| compound | symmetry | case | theory | remark | result |
|---|---|---|---|---|---|
| Hf2PbC | P63/mmc | (11-20) surface orientation, [1-100] transport direction, no grain boundaries, purely diffuse surface scattering | r2SCAN + a Boltzmann size-effect model | not checked against measurements; its bulk resistivity comes from a calculation that missed its lab check | line resistivity at 295 K (5 nm CD, aspect ratio 1) 26.0 μΩ cm; line resistivity at 295 K (10 nm CD, aspect ratio 1) 19.3 μΩ cm; line resistivity at 295 K (20 nm CD, aspect ratio 1) 15.8 μΩ cm |
| Heusler LiIrGa2 | - | no grain boundaries, completely diffuse surface scattering, orientation average | PBEsol + a Boltzmann size-effect model | not checked against measurements; its bulk resistivity comes from a calculation that missed its lab check | line resistivity at 295 K (5 nm CD, aspect ratio 1) 32.4 μΩ cm; line resistivity at 295 K (10 nm CD, aspect ratio 1) 24.3 μΩ cm; line resistivity at 295 K (20 nm CD, aspect ratio 1) 20.3 μΩ cm; line resistivity at 295 K (50 nm CD, aspect ratio 1) 18.1 μΩ cm |
| YAu2Si2 | I4/mmm | (100) surface orientation, [010] transport direction, no grain boundaries, purely diffuse surface scattering | r2SCAN + a Boltzmann size-effect model | not checked against measurements; its bulk resistivity comes from a calculation that missed its lab check | line resistivity at 295 K (5 nm CD, aspect ratio 1) 53.1 μΩ cm; line resistivity at 295 K (10 nm CD, aspect ratio 1) 35.3 μΩ cm; line resistivity at 295 K (20 nm CD, aspect ratio 1) 26.5 μΩ cm |
| Pt2CuIn | P4/mmm | J ⟂ [10-1] within the (111) surface plane, single crystal, Fuchs-Sondheimer-type diffuse surfaces with p = 0 | r2SCAN + a Boltzmann size-effect model | not checked against measurements; its bulk resistivity comes from a calculation that missed its lab check | line resistivity at 295 K (5 nm CD, aspect ratio 1) 43.1 μΩ cm; line resistivity at 295 K (10 nm CD, aspect ratio 1) 25.9 μΩ cm; line resistivity at 295 K (20 nm CD, aspect ratio 1) 17.0 μΩ cm |
| Cu3Al | Pmmn | (110) top surface, current along [001], single crystal with fully diffuse surfaces, with the a axis shorter than b | r2SCAN + a Boltzmann size-effect model | not checked against measurements; its bulk resistivity comes from a calculation that missed its lab check | line resistivity at 295 K (5 nm CD, aspect ratio 1) 21.5 μΩ cm; line resistivity at 295 K (10 nm CD, aspect ratio 1) 13.6 μΩ cm; line resistivity at 295 K (20 nm CD, aspect ratio 1) 9.42 μΩ cm |
| L12 TaIr3 | Pm-3m | no grain boundaries, completely diffuse surface scattering, orientation average | RPBE + a Boltzmann size-effect model | not checked against measurements; its bulk resistivity comes from a calculation that missed its lab check | line resistivity at 295 K (5 nm CD, aspect ratio 1) 35.7 μΩ cm; line resistivity at 295 K (10 nm CD, aspect ratio 1) 22.5 μΩ cm; line resistivity at 295 K (20 nm CD, aspect ratio 1) 15.7 μΩ cm; line resistivity at 295 K (50 nm CD, aspect ratio 1) 11.5 μΩ cm |
| B27 TiSi | - | J ⟂ [001] within the (110) surface plane, single crystal, Fuchs-Sondheimer-type diffuse surfaces with p = 0 | r2SCAN + a Boltzmann size-effect model | not checked against measurements; its bulk resistivity comes from a calculation that missed its lab check | line resistivity at 295 K (5 nm CD, aspect ratio 1) 76.8 μΩ cm; line resistivity at 295 K (10 nm CD, aspect ratio 1) 48.9 μΩ cm; line resistivity at 295 K (20 nm CD, aspect ratio 1) 34.5 μΩ cm |
| Cu2As | P4/nmm | (001) surface orientation, [100] transport direction, no grain boundaries, purely diffuse surface scattering | r2SCAN + a Boltzmann size-effect model | not checked against measurements; its bulk resistivity comes from a calculation that missed its lab check | line resistivity at 295 K (5 nm CD, aspect ratio 1) 28.2 μΩ cm; line resistivity at 295 K (10 nm CD, aspect ratio 1) 20.1 μΩ cm; line resistivity at 295 K (20 nm CD, aspect ratio 1) 16.0 μΩ cm |
| CrB-type CaSi | - | (101) surface orientation, [10-1] transport direction, no grain boundaries, purely diffuse surface scattering | r2SCAN + a Boltzmann size-effect model | not checked against measurements; its bulk resistivity comes from a calculation that missed its lab check | line resistivity at 295 K (5 nm CD, aspect ratio 1) 81.7 μΩ cm; line resistivity at 295 K (10 nm CD, aspect ratio 1) 57.2 μΩ cm; line resistivity at 295 K (20 nm CD, aspect ratio 1) 44.7 μΩ cm |
| V2B3 | Cmcm | (110) top surface, current along [001], single crystal with fully diffuse surfaces | r2SCAN + a Boltzmann size-effect model | not checked against measurements; its bulk resistivity comes from a calculation that missed its lab check | line resistivity at 295 K (5 nm CD, aspect ratio 1) 25.8 μΩ cm; line resistivity at 295 K (10 nm CD, aspect ratio 1) 18.0 μΩ cm; line resistivity at 295 K (20 nm CD, aspect ratio 1) 14.0 μΩ cm |
| RhZn | Pm-3m | (111) surface orientation, [10-1] transport direction, no grain boundaries, purely diffuse surface scattering | r2SCAN + a Boltzmann size-effect model | not checked against measurements; its bulk resistivity comes from a calculation that missed its lab check | line resistivity at 295 K (5 nm CD, aspect ratio 1) 19.2 μΩ cm; line resistivity at 295 K (10 nm CD, aspect ratio 1) 11.8 μΩ cm; line resistivity at 295 K (20 nm CD, aspect ratio 1) 8.03 μΩ cm |
| Li2RhAl | F-43m | J ⟂ [1-10] within the (110) surface plane, single crystal, Fuchs-Sondheimer-type diffuse surfaces with p = 0 | r2SCAN + a Boltzmann size-effect model | not checked against measurements; its bulk resistivity comes from a calculation that missed its lab check | line resistivity at 295 K (5 nm CD, aspect ratio 1) 29.3 μΩ cm; line resistivity at 295 K (10 nm CD, aspect ratio 1) 18.2 μΩ cm; line resistivity at 295 K (20 nm CD, aspect ratio 1) 12.5 μΩ cm |
| LuNi4B | P6/mmm | no grain boundaries, completely diffuse surface scattering, orientation average | PBEsol + a Boltzmann size-effect model | not checked against measurements; its bulk resistivity comes from a calculation that missed its lab check | line resistivity at 295 K (5 nm CD, aspect ratio 1) 58.0 μΩ cm; line resistivity at 295 K (10 nm CD, aspect ratio 1) 39.2 μΩ cm; line resistivity at 295 K (20 nm CD, aspect ratio 1) 29.7 μΩ cm; line resistivity at 295 K (50 nm CD, aspect ratio 1) 24.1 μΩ cm |
| ScNi | Pm-3m | (111) surface orientation, [10-1] transport direction, no grain boundaries, purely diffuse surface scattering | r2SCAN + a Boltzmann size-effect model | not checked against measurements; its bulk resistivity comes from a calculation that missed its lab check | line resistivity at 295 K (5 nm CD, aspect ratio 1) 23.7 μΩ cm; line resistivity at 295 K (10 nm CD, aspect ratio 1) 15.8 μΩ cm; line resistivity at 295 K (20 nm CD, aspect ratio 1) 11.8 μΩ cm |
| Ni5Ga3 | Cmmm | (011) top surface, current along [100], single crystal with fully diffuse surfaces, with the a axis shorter than b | r2SCAN + a Boltzmann size-effect model | not checked against measurements; its bulk resistivity comes from a calculation that missed its lab check | line resistivity at 295 K (5 nm CD, aspect ratio 1) 36.3 μΩ cm; line resistivity at 295 K (10 nm CD, aspect ratio 1) 23.8 μΩ cm; line resistivity at 295 K (20 nm CD, aspect ratio 1) 17.4 μΩ cm |
| LiPt7 | Fm-3m | no grain boundaries, completely diffuse surface scattering, orientation average | r2SCAN + spin-orbit coupling + a Boltzmann size-effect model | not checked against measurements; its bulk resistivity comes from a calculation that missed its lab check | line resistivity at 295 K (5 nm CD, aspect ratio 1) 27.8 μΩ cm; line resistivity at 295 K (10 nm CD, aspect ratio 1) 21.2 μΩ cm; line resistivity at 295 K (20 nm CD, aspect ratio 1) 17.9 μΩ cm; line resistivity at 295 K (50 nm CD, aspect ratio 1) 16.1 μΩ cm |
| PdCd | P4/mmm | J ⟂ [010] within the (100) surface plane, single crystal, Fuchs-Sondheimer-type diffuse surfaces with p = 0 | r2SCAN + a Boltzmann size-effect model | not checked against measurements; its bulk resistivity comes from a calculation that missed its lab check | line resistivity at 295 K (5 nm CD, aspect ratio 1) 20.0 μΩ cm; line resistivity at 295 K (10 nm CD, aspect ratio 1) 11.1 μΩ cm; line resistivity at 295 K (20 nm CD, aspect ratio 1) 6.63 μΩ cm |
| CrB-type NbB | Cmcm | (110) top surface, current in that plane and perpendicular to [001], single crystal with fully diffuse surfaces | r2SCAN + a Boltzmann size-effect model | not checked against measurements; its bulk resistivity comes from a calculation that missed its lab check | line resistivity at 295 K (5 nm CD, aspect ratio 1) 35.9 μΩ cm; line resistivity at 295 K (10 nm CD, aspect ratio 1) 22.6 μΩ cm; line resistivity at 295 K (20 nm CD, aspect ratio 1) 15.7 μΩ cm |
| B2 AuZn | Pm-3m | (111) top surface, current in that plane and perpendicular to [10-1], single crystal with fully diffuse surfaces | r2SCAN + a Boltzmann size-effect model | not checked against measurements; its bulk resistivity comes from a calculation that missed its lab check; the phonons aren't converged; the lattice has imaginary phonons at 295 K in one or more functionals | line resistivity at 295 K (5 nm CD, aspect ratio 1) 25.6 μΩ cm; line resistivity at 295 K (10 nm CD, aspect ratio 1) 18.2 μΩ cm; line resistivity at 295 K (20 nm CD, aspect ratio 1) 14.2 μΩ cm |
| C40 VSi2 | P6222 | (10-11) top surface, current in that plane and perpendicular to [-12-10], single crystal with fully diffuse surfaces | r2SCAN + a Boltzmann size-effect model | not checked against measurements; its bulk resistivity comes from a calculation that missed its lab check | line resistivity at 295 K (5 nm CD, aspect ratio 1) 80.3 μΩ cm; line resistivity at 295 K (10 nm CD, aspect ratio 1) 61.2 μΩ cm; line resistivity at 295 K (20 nm CD, aspect ratio 1) 51.8 μΩ cm |
| Mg2Cu | Fddd | (101) top surface, current along [010], single crystal, fully diffuse surfaces, axes chosen so that a < b < c | r2SCAN + a Boltzmann size-effect model | not checked against measurements; its bulk resistivity comes from a calculation that missed its lab check | line resistivity at 295 K (5 nm CD, aspect ratio 1) 37.5 μΩ cm; line resistivity at 295 K (10 nm CD, aspect ratio 1) 22.0 μΩ cm; line resistivity at 295 K (20 nm CD, aspect ratio 1) 14.1 μΩ cm |
| LiAg2Ge | Fm-3m | (111) surface orientation, [10-1] transport direction, no grain boundaries, purely diffuse surface scattering | r2SCAN + a Boltzmann size-effect model | not checked against measurements; its bulk resistivity comes from a calculation that missed its lab check; the phonons aren't converged | line resistivity at 295 K (5 nm CD, aspect ratio 1) 37.0 μΩ cm; line resistivity at 295 K (10 nm CD, aspect ratio 1) 24.8 μΩ cm; line resistivity at 295 K (20 nm CD, aspect ratio 1) 18.8 μΩ cm |
| YNi4B | P6/mmm | (11-20) surface orientation, [0001] transport direction, no grain boundaries, purely diffuse surface scattering | r2SCAN + a Boltzmann size-effect model | not checked against measurements; its bulk resistivity comes from a calculation that missed its lab check | line resistivity at 295 K (5 nm CD, aspect ratio 1) 17.8 μΩ cm; line resistivity at 295 K (10 nm CD, aspect ratio 1) 13.8 μΩ cm; line resistivity at 295 K (20 nm CD, aspect ratio 1) 11.7 μΩ cm |
| HfMo2 | Fd-3m | (111) surface orientation, [10-1] transport direction, no grain boundaries, purely diffuse surface scattering | r2SCAN + a Boltzmann size-effect model | not checked against measurements; its bulk resistivity comes from a calculation that missed its lab check | line resistivity at 295 K (5 nm CD, aspect ratio 1) 32.5 μΩ cm; line resistivity at 295 K (10 nm CD, aspect ratio 1) 22.5 μΩ cm; line resistivity at 295 K (20 nm CD, aspect ratio 1) 17.2 μΩ cm |
| Zr2Si | I4/mcm | averaged over orientations, single crystal with fully diffuse surfaces | r2SCAN + spin-orbit coupling + a Boltzmann size-effect model | not checked against measurements; its bulk resistivity comes from a calculation that missed its lab check | line resistivity at 295 K (5 nm CD, aspect ratio 1) 72.8 μΩ cm; line resistivity at 295 K (10 nm CD, aspect ratio 1) 48.6 μΩ cm; line resistivity at 295 K (20 nm CD, aspect ratio 1) 36.3 μΩ cm; line resistivity at 295 K (50 nm CD, aspect ratio 1) 29.2 μΩ cm |
| LuPd2Si2 | I4/mmm | no grain boundaries, completely diffuse surface scattering, orientation average | r2SCAN + a Boltzmann size-effect model | not checked against measurements; its bulk resistivity comes from a calculation that missed its lab check | line resistivity at 295 K (5 nm CD, aspect ratio 1) 42.7 μΩ cm; line resistivity at 295 K (10 nm CD, aspect ratio 1) 30.1 μΩ cm; line resistivity at 295 K (20 nm CD, aspect ratio 1) 23.8 μΩ cm; line resistivity at 295 K (50 nm CD, aspect ratio 1) 20.1 μΩ cm |
| NiZnSb | F-43m | (110) top surface, current along [1-10], single crystal with fully diffuse surfaces | r2SCAN + a Boltzmann size-effect model | not checked against measurements; its bulk resistivity comes from a calculation that missed its lab check | line resistivity at 295 K (5 nm CD, aspect ratio 1) 29.0 μΩ cm; line resistivity at 295 K (10 nm CD, aspect ratio 1) 18.0 μΩ cm; line resistivity at 295 K (20 nm CD, aspect ratio 1) 12.5 μΩ cm |
| CrB-type YSi | - | J ⟂ [100] within the (001) surface plane, single crystal, Fuchs-Sondheimer-type diffuse surfaces with p = 0 | r2SCAN + a Boltzmann size-effect model | not checked against measurements; its bulk resistivity comes from a calculation that missed its lab check | line resistivity at 295 K (5 nm CD, aspect ratio 1) 125 μΩ cm; line resistivity at 295 K (10 nm CD, aspect ratio 1) 79.1 μΩ cm; line resistivity at 295 K (20 nm CD, aspect ratio 1) 56.7 μΩ cm |
| NaTl-type LiZn | - | (110) surface orientation, [1-10] transport direction, no grain boundaries, purely diffuse surface scattering | r2SCAN + a Boltzmann size-effect model | not checked against measurements; its bulk resistivity comes from a calculation that missed its lab check | line resistivity at 295 K (5 nm CD, aspect ratio 1) 24.6 μΩ cm; line resistivity at 295 K (10 nm CD, aspect ratio 1) 15.7 μΩ cm; line resistivity at 295 K (20 nm CD, aspect ratio 1) 11.2 μΩ cm |
| D022 Al3Ta | I4/mmm | Al3Ti-type (D0_22), no grain boundaries, completely diffuse surface scattering, orientation average | r2SCAN + a Boltzmann size-effect model | not checked against measurements; its bulk resistivity comes from a calculation that missed its lab check | line resistivity at 295 K (5 nm CD, aspect ratio 1) 151 μΩ cm; line resistivity at 295 K (10 nm CD, aspect ratio 1) 89.9 μΩ cm; line resistivity at 295 K (20 nm CD, aspect ratio 1) 57.9 μΩ cm; line resistivity at 295 K (50 nm CD, aspect ratio 1) 37.4 μΩ cm |
| L12 NbRu3 | - | (110) surface orientation, [001] transport direction, no grain boundaries, purely diffuse surface scattering | r2SCAN + a Boltzmann size-effect model | not checked against measurements; its bulk resistivity comes from a calculation that missed its lab check | line resistivity at 295 K (5 nm CD, aspect ratio 1) 23.1 μΩ cm; line resistivity at 295 K (10 nm CD, aspect ratio 1) 18.0 μΩ cm; line resistivity at 295 K (20 nm CD, aspect ratio 1) 15.3 μΩ cm |
| CuAuSn | I4/mmm | J ⟂ [010] within the (100) surface plane, single crystal, Fuchs-Sondheimer-type diffuse surfaces with p = 0 | r2SCAN + a Boltzmann size-effect model | not checked against measurements; its bulk resistivity comes from a calculation that missed its lab check | line resistivity at 295 K (5 nm CD, aspect ratio 1) 35.7 μΩ cm; line resistivity at 295 K (10 nm CD, aspect ratio 1) 26.2 μΩ cm; line resistivity at 295 K (20 nm CD, aspect ratio 1) 21.1 μΩ cm |